First-principles data

1. amorphous InGaZnO4 with 6.9 OH per nm², Cl atom (bonded to Si; Cl-Si 2.14 Å; one of 2 alike) of intact adsorbed SiHCl3, coverage 0.86 per nm²: PBEsol ΔSCF on r2SCAN+rVV10 geometries (remark: its lab check passed, but had no case like this; one small patch, and a learned potential made the glass; the surface is metastable, as it has a lower form; at best metastable, as a reacted form is lower; a bond of the surface opens) Cl 2p3/2 XPS binding energy referred to the vacuum level of the surface before adsorption and calibrated to a single measured peak 203.88 eV
2. a-Al2O3 (7.2 OH/nm²), Cl atom (bonded to Ta; accepting an H bond from O; one of 4 alike) of intact adsorbed TaCl5, surface concentration Γ = 0.90 nm⁻²: HSE06 ΔSCF on r2SCAN+rVV10 geometries (remark: its lab check passed, but had no case like this; one small patch, and a learned potential made the glass; the surface is metastable, as it has a lower form; a bond of the surface opens) Cl 2p3/2 XPS binding energy referred to the vacuum level of the surface before adsorption and calibrated to a single measured peak 203.27 eV
3. bare Ir(111), Cl atom (bonded to Si) of intact adsorbed SiCl4, coverage 0.98 per nm²: r2SCAN ΔSCF on r2SCAN+rVV10 geometries (remark: its lab check passed, but had no case like this; at best metastable, as a reacted form is lower; a charge-transfer final state, so the main line may lie higher) chlorine 2p3/2 electron binding energy below the Fermi level after calibration against a single experimental peak 198.78 eV
4. bare Al(111) slab, Cl atom (bonded to Ti, and to Al of the surface; one of 2 alike) of intact adsorbed TiCl4, surface concentration Γ = 0.91 nm⁻²: r2SCAN ΔSCF on r2SCAN+rVV10 geometries (remark: its lab check passed, but had no case like this) chlorine 2p3/2 electron binding energy below the Fermi level after calibration against a single experimental peak 198.82 eV